Calculated properties

| formula | space group | case | method | remark | result |
|---|---|---|---|---|---|
| monoclinic hafnium dioxide | P2_1/c | complex formed by Hf-site Al and O-site N | DFT-r2SCAN | - | association energy ((Al_Hf-N_O)[3+] formed from Al_Hf[-] + N_O[4+], positive means attraction) 3.02 eV; association energy ((Al_Hf-N_O)[2-] formed from Al_Hf[-] + N_O[-], positive means attraction) -0.33 eV |
| aluminium nitride | - | complex formed by Al-site Be and Al-site Hf | DFT-HSE06 | - | association energy ((Be_Al-Hf_Al)[+] formed from Be_Al[0] + Hf_Al[+], positive means attraction) 0.19 eV; association energy ((Be_Al-Hf_Al)[0] formed from Be_Al[-] + Hf_Al[+], positive means attraction) 0.74 eV; association energy ((Be_Al-Hf_Al)[-] formed from Be_Al[-] + Hf_Al[0], positive means attraction) 0.30 eV |
| elemental silicon | - | complex formed by a substitutional C atom and the Cu interstitial | DFT-r2SCAN | - | association energy ((C_Si-Cu_i)[+] formed from C_Si[0] + Cu_i[+], positive means attraction) -0.02 eV |
| sinoite (disilicon dinitride oxide) | - | nitrogen–silicon divacancy | DFT-HSE06 | v_N–v_Si can rearrange into a lower defect; v_N(0) can rearrange into a lower defect; v_N can rearrange into a lower defect; v_Si can rearrange into a lower defect | association energy (neutral defects, positive means attraction) 4.80 eV |
| rutile GeO2 | P42/mnm | Sb on Ge's site next to a vacancy of Ge | DFT-HSE06 | the host may rearrange around Sb_Ge–v_Ge(+3); a lower state of Sb_Ge–v_Ge(+3) may be missing; v_Ge(0) can rearrange into a lower defect; the host may rearrange around v_Ge(0); v_Ge can rearrange into a lower defect | association energy (EF at the VBM, positive means attraction) 1.53 eV |
| monoclinic zirconium oxide | P2_1/c | complex formed by Zr-site Ca and Zr-site La | DFT-HSE06 | - | association energy (EF at midgap, positive means attraction) -0.23 eV; association energy (EF at the CBM, positive means attraction) -0.23 eV |
| alpha-quartz silicon(IV) oxide | P3_221 | complex formed by Si-site Ga and Si-site Sn | PBE0 | - | association energy ((Ga_Si-Sn_Si)[0] formed from Ga_Si[0] + Sn_Si[0], positive means attraction) 0.16 eV; association energy ((Ga_Si-Sn_Si)[-] formed from Ga_Si[-] + Sn_Si[0], positive means attraction) -0.05 eV |
| ordered Hf0.5Zr0.5O2 | Pc | complex formed by Zr-site La and Hf-site Sr, an ordered alloy | DFT-HSE06 | the host may rearrange around La_Zr–Sr_Hf(+2); the host may rearrange around Sr_Hf(+2) | association energy ((La_Zr-Sr_Hf)[2+] formed from La_Zr[0] + Sr_Hf[2+], positive means attraction) 0.17 eV |
| gallium mononitride | - | complex formed by Ga-site Sc and the F interstitial | DFT-r2SCAN | Sc_Ga–F_i(+1) can rearrange into a lower defect; Sc_Ga–F_i can rearrange into a lower defect; the host may rearrange around Sc_Ga–F_i(+1); F_i can rearrange into a lower defect | association energy ((Sc_Ga-F_i)[+] formed from Sc_Ga[0] + F_i[+], positive means attraction) 0.46 eV |
| α-aluminium oxide | R-3c | complex formed by Al-site Si and Al-site Ti | DFT-HSE06 | - | association energy ((Si_Al-Ti_Al)[2+] formed from Si_Al[+] + Ti_Al[+], positive means attraction) -0.36 eV; association energy ((Si_Al-Ti_Al)[+] formed from Si_Al[+] + Ti_Al[0], positive means attraction) 0.12 eV; association energy ((Si_Al-Ti_Al)[0] formed from Si_Al[+] + Ti_Al[-], positive means attraction) 0.56 eV; association energy ((Si_Al-Ti_Al)[-] formed from Si_Al[0] + Ti_Al[-], positive means attraction) 1.07 eV; association energy ((Si_Al-Ti_Al)[2-] formed from Si_Al[-] + Ti_Al[-], positive means attraction) 0.22 eV |
| monoclinic gallia | - | complex formed by O-site S and Ga-site Zr | DFT-r2SCAN | - | association energy ((S_O-Zr_Ga)[3+] formed from S_O[2+] + Zr_Ga[+], positive means attraction) -1.03 eV; association energy ((S_O-Zr_Ga)[+] formed from S_O[0] + Zr_Ga[+], positive means attraction) -0.56 eV |
| gallium monoarsenide | - | complex formed by As-site Si and an As-site vacancy | DFT-HSE06 | v_As can rearrange into a lower defect | association energy (EF at the VBM, positive means attraction) 0.85 eV; association energy (EF at midgap, positive means attraction) 0.41 eV; association energy (EF at the CBM, positive means attraction) -0.12 eV; association energy (neutral defects, positive means attraction) 1.36 eV |
| C-type yttrium(III) oxide | - | complex formed by Y-site Si and the H interstitial | DFT-HSE06 | - | association energy ((Si_Y-H_i)[2+] formed from Si_Y[+] + H_i[+], positive means attraction) 0.39 eV; association energy ((Si_Y-H_i)[0] formed from Si_Y[+] + H_i[-], positive means attraction) 0.25 eV |
| c-boron nitride | - | complex formed by B-site C and N-site O | PBE0 | - | association energy ((C_B-O_N)[2+] formed from C_B[+] + O_N[+], positive means attraction) -1.57 eV; association energy ((C_B-O_N)[+] formed from C_B[0] + O_N[+], positive means attraction) 1.86 eV; association energy ((C_B-O_N)[0] formed from C_B[-] + O_N[+], positive means attraction) 2.70 eV; association energy ((C_B-O_N)[-] formed from C_B[-] + O_N[0], positive means attraction) 2.51 eV |
| aluminium arsenide | - | complex formed by Al-site Be and an Al-site vacancy | DFT-HSE06 | Be_Al–v_Al can rearrange into a lower defect; v_Al can rearrange into a lower defect | association energy ((Be_Al-V_Al)[2-] formed from Be_Al[-] + V_Al[-], positive means attraction) -0.17 eV; association energy ((Be_Al-V_Al)[3-] formed from Be_Al[-] + V_Al[2-], positive means attraction) -0.44 eV; association energy ((Be_Al-V_Al)[4-] formed from Be_Al[-] + V_Al[3-], positive means attraction) -1.12 eV |
| MgO | Fm-3m | B on Mg's site next to Ti on Mg's site | DFT-HSE06 | B_Mg–Ti_Mg(-3) can rearrange into a lower defect; B_Mg–Ti_Mg(-3) has rearranged away from the named sites; the host may rearrange around B_Mg–Ti_Mg(-3); some electrons of B_Mg–Ti_Mg(-3) may be the host's own; B_Mg–Ti_Mg can rearrange into a lower defect; some electrons of B_Mg(-2) may be the host's own | association energy (EF at the CBM, positive means attraction) 1.76 eV |